Compound, Space group, Case, Theory, Remark, Result
bulk rutile (P42/mnm) SnO2, -, -, r²SCAN+rVV10, not checked against measurements, volume per cation 36.07 Å³
a-InGaZnO4 model prepared by cooling at 270 K/ps, -, "O atom (bonded to 2 In and 2 Zn; 3.61 Å from the defect) at an O vacancy holding one H (charge +1; as H on metal; the missing O was bonded to 1 In and 2 Zn; nearest metals Zn at 1.8 Å, In at 2.2 Å, Zn at 2.3 Å, In at 2.8 Å and Ga at 3.1 Å)", r²SCAN, "such values missed their lab check; a learned potential made the glass; includes a lasting rearrangement of the glass; the sign means little, as η is near 1", nuclear quadrupole coupling constant C_Q of ¹⁷O 4.20 MHz; quadrupolar asymmetry parameter η_Q 0.93
Heusler MgNi2In, Fm-3m, -, LAK, not checked against measurements, Sharvin conductance per unit area through the (001) plane 0.940 ×10¹⁵ S/m²; Sharvin conductance per unit area through the (110) plane 0.976 ×10¹⁵ S/m²; Sharvin conductance per unit area through the (111) plane 1.02 ×10¹⁵ S/m²; average Sharvin conductance per unit area over all plane orientations 0.979 ×10¹⁵ S/m²
borophosphosilicate glass with three B and two P to 14 Si (modelled as Si28B6P4O75), -, "one H2 molecule, at one cell's lowest site, centred 3.09 Å from the nearest atom of the undisturbed glass, closest contact H to O 2.74 Å, at rest", r²SCAN+rVV10, the glass is a bond-switching model, net charge of the molecule from Bader analysis 0.00 e; internuclear distance of the molecule's bond 0.747 Å; greatest distance moved by any atom of the glass 0.03 Å; ΔE_strain of the amorphous host 0.00 eV
Al5W, P6322, interstitial W, r²SCAN + transition-state theory with r²SCAN vibrations, this method missed its lab check on diffusion in compounds; its lowest form is W on Al's site plus Al interstitial; a lower path may exist; may depend on the cell's size, log10 of the defect diffusivity in the basal plane in cm²/s at 300 °C -12.6
SiH4 on GaN(0001) where there are three Cl to every four outermost Ga atoms, -, "molecular adsorption, coverage 0.95 nm⁻²", RPBE-D3//r²SCAN+rVV10, not checked against measurements; the slab has an unscreened polarization field, "adsorption energy, defined as E(adsorbate/surface) − E(surface) − E(free adsorbate) -0.15 eV"
reaction CH2CHCH* → C2H2* + CH2* on Si-terminated MnP-type RhSi(011) (axes b < a < c), -, -, rev-vdW-DF2, this method missed its lab check, activation energy from the adsorbed reactant 1.68 eV
reaction Mo(PhEt)* → Mo(cyclo[C(CHCH3)CHCHCHCHCH])* + H* on Mo(111), -, PhEt: ethylbenzene, r²SCAN+rVV10//rev-vdW-DF2, the same calculation in rev-vdW-DF2 missed its lab check, activation energy from the adsorbed reactant 0.45 eV
amorphous oxide of In and Ga in the atomic ratio 1:5, -, "In atom (bonded to 5 O; 3.77 Å from the defect) at an O vacancy holding one H (charge +1; as H on metal; the missing O was bonded to 1 In and 3 Ga; nearest metals Ga at 2.0 Å, In at 2.3 Å, Ga at 2.4 Å, Ga at 2.9 Å and In at 3.6 Å)", r²SCAN, "not checked against measurements; a learned potential made the glass; without the cell's charged background, about 0.2 eV higher per unit of positive charge; with the core hole its sign may differ", "initial-state In 1s core-level shift (CLS) from the mean In binding energy in the defect-free film -0.33 eV; ΔE_B(In 1s, initial state) with respect to the same site in the defect-free cell -0.06 eV"
F on O's site in amorphous In-Ga-Zn oxide (In:Ga:Zn = 2:3:1), -, -, r²SCAN, a learned potential made the glass; not checked against measurements, "site-to-site spread (1σ) in the reaction energy of filling V_O from ½F2 (empty q = 0, filled q = +1, E_F at the CBM) 0.46 eV; site-to-site spread (1σ) in the reaction energy of filling V_O from ½F2 (empty q = +2, filled q = +1, E_F at the CBM) 0.48 eV"
single Si vacancy at the mixed Hf/Si-terminated HfSi(001) surface (FeB type), -, "most stable termination, unreconstructed", r²SCAN, this method missed its lab check on pure metals' adatoms; uses lower magnetic states in which it wasn't relaxed; this ideal face wouldn't be stable in equilibrium, "energy barrier to migration parallel to [010] 2.34 eV; total activation energy of diffusion (E_form + E_mig) in the [010] direction, stoichiometric crystal at 300 °C 3.95 eV; E_m⊥, migration barrier perpendicular to the [010] direction 2.95 eV; diffusion activation energy Q = E_f + E_m across [010], stoichiometric crystal at 300 °C 4.57 eV"
ScAl, Pm-3m, "bound Cl–vacancy pair, with the vacancy on the Sc site,, Cl adjacent to 1 Al and 4 Sc, one Al_Sc antisite formed by Al vacating its own site, E_f(vacancy) included, reference states: Cl2 gas for Cl, the pure element for removed Sc", r²SCAN, not checked against measurements, dissolution energy neglecting zero-point vibrations 1.02 eV; heat of solution with zero-point correction 1.05 eV
Si-terminated fluorite NiSi2(111) / one sheet of graphene / Si-terminated fluorite NiSi2(111) junction, -, "listed from the bottom up, matched at 3:7:3 surface cells, strained by up to 0.7%, each crystal's close-packed rows turned from the last one's by 11° then 11°, the two leads aligned, taking the sheet's zigzag rows", r²SCAN+rVV10, an idealized interface, interlayer spacing (between the lower NiSi2 and the graphene) 3.37 Å; shortest Si-C distance (between the lower NiSi2 and the graphene) 3.39 Å
La-doped monoclinic Hf0.5Zr0.5O2 (P21/c) with La on 12.5% of cation sites and charge-compensating vacancies on 3.12% of O sites, -, "in-plane lattice fixed to the polar phase's (001) plane at 0% biaxial strain, most stable orientation of this phase, one Hf14Zr14La4O62 special quasirandom structure", r²SCAN+rVV10, -, crystal volume per cation-sublattice site 35.75 Å³; mean of the two in-plane normal stresses (positive in tension) -1.4 GPa
amorphous SiO2 surface with 4.1 OH groups per nm², -, "band of the bend of CH bonded to two C and Hf (mixed with the C-C stretch of CH bonded to two C and Hf; the highest in wavenumber of 6 such; 2 modes per cell) at the reacting site after the step O-H* + O-Hf(C5H5)(NMe2)2* → (O)2Hf(C5H5)(NMe2)* + HNMe2 (earlier: HfCp(NMe2)3 binds at O-H and loses NMe2 as HNMe2), in-plane cell area of 1.5 nm²", PBEsol, "not checked against measurements; one small patch, and a learned potential made the glass; the product may have lower forms", absolute IR intensity A per cell (E-field perpendicular to the surface) 1.0 km/mol
reaction Ru(Me-amd)2* → Ru(CH3NC(CH3)NCH2)(Me-amd)* + H* on Ru(10-11), -, "Me-amd: N,N'-dimethylacetamidinate", rev-vdW-DF2, this method missed its lab check, activation energy from the adsorbed reactant 0.68 eV